We ran r2SCAN + harmonic transition-state theory on migration of the hydrogen interstitial in TiTaN2 [I41/amd] (no tunneling, direction unspecified) (remark: not checked against measurements; the real crystal is probably full of vacancies, unlike this ideal one; most of the impurity would be trapped at vacancies, so a measured diffusivity would be lower) and found that its D_D/D_H at 100 °C is 0.40, its D_D/D_H at 400 °C is 0.60 and its D_D/D_H at 800 °C is 0.68.